Relaxed structures from a DFT study of Pb on Al's site in InAl7N8 (Cm)

They can include metastable forms and reference structures, such as a clean host or a free molecule. Learned potentials proposed many of the starting structures, and made any amorphous part.

A periodic cell (Al27In4N32Pb, charge -2, net moment 1 μB), relaxed in HSE06:
64
Lattice="-5.0701 6.3149 5.4776 5.0701 6.3149 -5.4776 -5.1002 6.3149 -5.4806" pbc="T T T"
Al 0.044 11.022 -8.204
N -0.741 9.495 -7.434
Pb -2.594 12.633 -7.386
Al -2.644 9.437 -7.335
Al -2.644 15.825 -7.336
N -3.02 6.316 -5.475
Al -0.023 6.316 -5.451
In 5.048 6.316 -5.471
N -3.159 9.496 -5.468
In 0.027 9.479 -5.484
N 2.124 9.543 -5.509
N -3.159 15.766 -5.468
N 1.929 6.316 -5.449
Al -5.108 9.496 -5.441
Al -5.108 15.765 -5.441
N -3.026 12.63 -5.017
Al -2.552 7.903 -4.566
Al 2.532 7.959 -4.566
N -0.702 7.787 -4.541
N -5.747 8.015 -4.461
N -5.722 10.952 -4.459
N -5.722 14.31 -4.459
N -5.747 17.246 -4.461
Al -2.528 11.025 -4.419
N -0.631 11.144 -4.44
Al -2.528 14.236 -4.419
N 1.683 4.387 -2.96
N 1.682 8.248 -2.962
N -3.129 4.629 -2.792
Al -0.129 4.729 -2.756
Al -0.129 7.903 -2.756
N -3.129 8.002 -2.792
Al -5.026 7.924 -2.727
Al -5.09 11.027 -2.719
Al 0.011 11.062 -2.7
Al -5.09 14.234 -2.719
N -3.19 10.999 -2.625
N -3.19 14.262 -2.625
N -0.882 6.316 -2.022
N -5.811 9.452 -1.956
N -0.715 12.631 -1.956
N -0.601 3.126 -1.786
Al -2.484 3.17 -1.818
Al -2.843 6.316 -1.824
Al -2.485 9.462 -1.817
N -0.601 9.506 -1.785
Al -7.571 12.631 -1.806
N -5.652 12.631 -1.818
Al -2.608 12.631 -1.832
N -4.943 6.316 -1.75
In 0.035 6.316 -0.095
N -2.946 9.404 -0.03
In -5.044 9.467 -0.007
Al -4.979 6.316 0.12
N -3.052 6.316 0.15
Al -7.621 11.043 0.911
Al -2.538 10.988 0.912
N -5.771 11.16 0.937
Al -2.486 4.745 0.993
N -5.702 7.802 1.038
Al -2.486 7.887 0.993
N -3.15 4.806 2.798
N -3.15 7.827 2.799
Al -5.059 7.884 2.778

A periodic cell (Al27In4N32Pb, charge +1), relaxed in DD-RSH-CAM:
64
Lattice="-5.0701 6.3149 5.4776 5.0701 6.3149 -5.4776 -5.1002 6.3149 -5.4806" pbc="T T T"
Al 0.032 10.992 -8.228
N -0.74 9.488 -7.437
Al -2.625 9.409 -7.307
Pb -2.521 12.631 -7.313
N -0.384 12.63 -7.281
Al -2.626 15.852 -7.307
N -3.17 9.479 -5.458
In -0.011 9.48 -5.487
N 2.093 9.496 -5.488
N -3.17 15.782 -5.458
Al -0.042 6.315 -5.445
N 1.918 6.315 -5.442
Al -5.125 9.472 -5.443
Al -5.125 15.789 -5.443
N -3.074 12.63 -5.277
Al 2.541 7.929 -4.586
N -0.682 7.789 -4.493
Al -2.547 7.886 -4.548
N -5.755 7.997 -4.463
N -5.762 10.919 -4.452
Al -2.552 11.019 -4.465
N -0.672 11.166 -4.468
Al -2.552 14.241 -4.465
N -5.762 14.342 -4.452
N -5.755 17.263 -4.463
N 1.817 4.59 -2.817
Al -5.038 7.954 -2.75
N 1.817 8.041 -2.817
N -3.147 4.713 -2.731
Al -0.092 4.72 -2.747
N -3.147 7.918 -2.731
Al -0.092 7.911 -2.747
Al -5.111 11.031 -2.714
N -3.199 11.021 -2.684
Al -0.029 11.079 -2.718
Al -5.111 14.23 -2.714
N -3.199 14.24 -2.684
N -0.684 6.316 -1.963
N -5.811 9.459 -1.96
N -0.733 12.63 -1.956
N -0.596 3.143 -1.809
Al -2.501 3.159 -1.82
Al -2.598 6.315 -1.837
Al -2.501 9.472 -1.82
N -0.596 9.488 -1.809
Al -7.591 12.63 -1.829
N -5.671 12.63 -1.82
Al -2.617 12.631 -1.823
N -3.105 6.315 0.036
In -0.084 6.316 0.034
N -2.977 9.449 -0.011
In -5.081 9.466 -0.01
N -8.063 12.631 -0.005
Al -5.029 6.316 0.096
Al -2.53 11.017 0.892
Al -7.617 11.06 0.93
Al -2.531 4.725 0.966
N -5.742 7.781 1.01
Al -2.531 7.906 0.966
N -5.752 11.157 0.985
N -3.183 4.777 2.764
Al -5.099 7.868 2.76
N -3.183 7.854 2.764
In -5.065 6.315 5.465

A periodic cell (Al27In4N32Pb, net moment 1 μB), relaxed in DD-RSH-CAM:
64
Lattice="-5.0701 6.3149 5.4776 5.0701 6.3149 -5.4776 -5.1002 6.3149 -5.4806" pbc="T T T"
Al 0.058 11.001 -8.215
N -0.73 9.489 -7.436
Pb -2.477 12.63 -7.353
Al -2.627 9.411 -7.319
N -0.197 12.63 -7.258
Al -2.627 15.85 -7.319
N -2.998 6.315 -5.479
In 5.067 6.316 -5.476
N -3.163 9.481 -5.46
In 0.002 9.484 -5.485
N 2.106 9.511 -5.5
N -3.163 15.78 -5.46
Al -0.031 6.316 -5.447
N 1.926 6.315 -5.44
Al -5.117 9.472 -5.44
Al -5.117 15.789 -5.44
N -3.073 12.63 -5.228
Al -2.541 7.892 -4.556
Al 2.537 7.945 -4.57
N -0.685 7.788 -4.51
N -5.747 8.002 -4.452
N -5.745 10.923 -4.452
Al -2.544 11.031 -4.462
N -0.655 11.167 -4.46
Al -2.544 14.229 -4.462
N -5.745 14.338 -4.452
N -5.747 17.259 -4.452
N 1.764 4.489 -2.868
N 1.764 8.142 -2.868
Al -0.094 4.708 -2.758
Al -0.094 7.923 -2.758
N -3.118 4.693 -2.746
Al -5.012 7.945 -2.738
N -3.118 7.939 -2.746
Al -5.098 11.028 -2.714
N -3.189 11.02 -2.674
Al -0.013 11.078 -2.712
Al -5.098 14.232 -2.714
N -3.189 14.241 -2.674
N -0.694 6.315 -1.977
N -5.8 9.457 -1.958
N -0.724 12.63 -1.95
N -0.597 3.131 -1.799
Al -2.489 3.156 -1.822
Al -2.629 6.316 -1.836
Al -2.489 9.475 -1.822
N -0.597 9.501 -1.799
Al -7.581 12.63 -1.822
N -5.66 12.63 -1.82
Al -2.609 12.63 -1.819
In -0.057 6.316 0.011
N -2.964 9.435 -0.022
In -5.068 9.461 -0.007
Al -4.992 6.315 0.099
N -3.064 6.315 0.062
Al -2.533 11.001 0.908
Al -7.611 11.054 0.922
Al -2.51 4.728 0.974
N -5.725 7.779 1.018
Al -2.511 7.903 0.974
N -5.755 11.158 0.967
N -3.168 4.794 2.771
N -3.169 7.837 2.771
Al -5.083 7.868 2.766

A periodic cell (Al27In4N32Pb, charge -1), relaxed in DD-RSH-CAM:
64
Lattice="-5.0701 6.3149 5.4776 5.0701 6.3149 -5.4776 -5.1002 6.3149 -5.4806" pbc="T T T"
Al 0.094 11.006 -8.208
N -0.735 9.5 -7.436
Pb -2.411 12.631 -7.392
Al -2.648 9.438 -7.331
Al -2.648 15.823 -7.331
N -3.013 6.316 -5.476
Al -0.03 6.316 -5.451
In 5.051 6.315 -5.466
N -3.168 9.491 -5.47
In 0.003 9.492 -5.482
N 2.108 9.518 -5.501
N -3.168 15.769 -5.47
N 1.924 6.315 -5.44
Al -5.118 9.468 -5.437
Al -5.118 15.793 -5.437
N -3.112 12.63 -5.242
Al -2.54 7.905 -4.572
N -0.693 7.788 -4.534
Al 2.516 7.95 -4.546
Al -2.56 11.053 -4.473
N -0.659 11.176 -4.457
Al -2.56 14.207 -4.473
N -5.756 8.002 -4.438
N -5.735 10.916 -4.447
N -5.734 14.345 -4.447
N -5.755 17.258 -4.438
N 1.699 4.469 -2.885
N 1.699 8.162 -2.885
N -3.085 4.626 -2.786
Al -0.13 4.714 -2.761
Al -0.13 7.917 -2.761
N -3.085 8.005 -2.785
Al -4.976 7.94 -2.731
Al -5.098 11.025 -2.713
N -3.19 11.031 -2.67
Al -0.01 11.075 -2.709
Al -5.098 14.236 -2.713
N -3.19 14.229 -2.67
N -0.772 6.316 -1.99
N -5.806 9.446 -1.959
N -0.722 12.63 -1.948
Al -2.484 3.139 -1.823
N -0.603 3.117 -1.789
N -4.894 6.315 -1.763
Al -2.807 6.315 -1.828
Al -2.484 9.492 -1.823
N -0.603 9.514 -1.789
Al -7.586 12.63 -1.815
N -5.665 12.63 -1.822
Al -2.609 12.63 -1.815
In -0.091 6.315 -0.022
N -2.962 9.428 -0.023
In -5.067 9.454 -0.005
Al -4.937 6.315 0.112
N -3.015 6.316 0.147
Al -7.61 11.041 0.905
Al -2.554 10.996 0.932
N -5.763 11.158 0.944
Al -2.495 4.722 0.996
N -5.729 7.77 1.02
Al -2.495 7.909 0.996
N -3.167 4.792 2.788
N -3.166 7.839 2.788
Al -5.08 7.871 2.769

A periodic cell (Al27In4N32Pb, charge -2, net moment 1 μB), relaxed in DD-RSH-CAM with forces of up to 0.11 eV/Å left:
64
Lattice="-5.0701 6.3149 5.4776 5.0701 6.3149 -5.4776 -5.1002 6.3149 -5.4806" pbc="T T T"
Al 0.048 11.022 -8.205
N -0.74 9.495 -7.436
Pb -2.6 12.632 -7.387
Al -2.644 9.435 -7.338
Al -2.644 15.827 -7.339
N -3.018 6.316 -5.474
Al -0.027 6.316 -5.45
In 5.045 6.316 -5.468
N -3.158 9.496 -5.468
In 0.024 9.48 -5.483
N 2.124 9.542 -5.51
N -3.157 15.766 -5.468
N 1.929 6.316 -5.448
Al -5.109 9.496 -5.44
Al -5.109 15.766 -5.44
N -3.03 12.63 -5.021
Al -2.55 7.903 -4.566
Al 2.532 7.963 -4.565
N -0.702 7.786 -4.539
N -5.748 8.018 -4.459
N -5.724 10.947 -4.456
N -5.724 14.314 -4.456
N -5.748 17.244 -4.459
Al -2.527 11.03 -4.419
N -0.631 11.149 -4.439
Al -2.528 14.231 -4.419
N 1.682 4.386 -2.96
N 1.681 8.248 -2.962
N -3.127 4.628 -2.792
Al -0.129 4.727 -2.758
Al -0.129 7.905 -2.758
N -3.127 8.004 -2.792
Al -5.022 7.924 -2.727
Al -5.09 11.026 -2.72
Al 0.01 11.064 -2.7
Al -5.09 14.235 -2.72
N -3.19 11.001 -2.626
N -3.19 14.261 -2.627
N -0.878 6.316 -2.023
N -5.81 9.451 -1.958
N -0.715 12.631 -1.955
N -0.602 3.125 -1.787
Al -2.485 3.168 -1.818
Al -2.842 6.316 -1.826
Al -2.485 9.464 -1.817
N -0.603 9.507 -1.786
Al -7.573 12.631 -1.806
N -5.655 12.631 -1.818
Al -2.607 12.631 -1.831
N -4.933 6.316 -1.75
In 0.026 6.316 -0.089
N -2.946 9.405 -0.032
In -5.047 9.466 -0.006
Al -4.972 6.316 0.119
N -3.048 6.316 0.151
Al -7.62 11.044 0.912
Al -2.538 10.984 0.913
N -5.772 11.161 0.938
Al -2.485 4.743 0.992
N -5.701 7.798 1.039
Al -2.485 7.889 0.992
N -3.151 4.806 2.798
N -3.151 7.827 2.798
Al -5.06 7.882 2.777

A periodic cell (Al27In4N32Pb, charge -3), relaxed in DD-RSH-CAM with forces of up to 0.20 eV/Å left:
64
Lattice="-5.0701 6.3149 5.4776 5.0701 6.3149 -5.4776 -5.1002 6.3149 -5.4806" pbc="T T T"
Al -0.007 11.029 -8.201
N -0.764 9.485 -7.437
Al -2.66 9.439 -7.346
Pb -2.758 12.63 -7.345
Al -2.66 15.821 -7.346
N -3.041 6.315 -5.473
Al -0.043 6.315 -5.451
N 1.914 6.315 -5.457
In 5.023 6.315 -5.471
N -3.172 9.499 -5.472
In 0.016 9.47 -5.486
N 2.112 9.557 -5.516
N -3.172 15.76 -5.472
Al -5.124 9.51 -5.443
Al -5.124 15.75 -5.443
N -3.015 12.63 -4.864
Al -2.572 7.902 -4.56
Al 2.517 7.969 -4.575
N -0.723 7.782 -4.544
N -5.769 8.022 -4.472
N -5.741 10.96 -4.463
N -5.741 14.299 -4.463
N -5.769 17.237 -4.472
Al -2.531 11.019 -4.388
N -0.635 11.129 -4.433
Al -2.531 14.24 -4.388
N 1.652 4.339 -3.005
N 1.652 8.291 -3.005
N -3.187 4.607 -2.811
N -3.187 8.023 -2.811
Al -0.146 4.759 -2.741
Al -5.077 7.916 -2.724
Al -0.146 7.871 -2.741
Al -5.102 11.027 -2.729
Al 0.002 11.053 -2.699
Al -5.102 14.233 -2.729
N -3.21 10.979 -2.596
N -3.21 14.281 -2.596
N -1.023 6.315 -2.067
N -5.834 9.46 -1.96
N -0.727 12.63 -1.964
Al -2.625 12.63 -1.857
N -0.621 3.132 -1.786
Al -2.505 3.188 -1.818
N -4.92 6.315 -1.75
Al -2.908 6.315 -1.844
Al -2.506 9.442 -1.819
N -0.621 9.498 -1.786
Al -7.586 12.63 -1.801
N -5.669 12.63 -1.819
In 0.048 6.315 -0.133
N -2.958 9.388 -0.039
In -5.054 9.475 -0.008
Al -5.016 6.315 0.119
N -3.092 6.315 0.164
Al -7.642 11.043 0.917
Al -2.553 10.976 0.902
N -5.793 11.162 0.934
Al -2.503 4.754 0.99
N -5.705 7.815 1.045
Al -2.503 7.876 0.99
N -3.163 4.81 2.806
N -3.163 7.82 2.806
Al -5.068 7.892 2.778
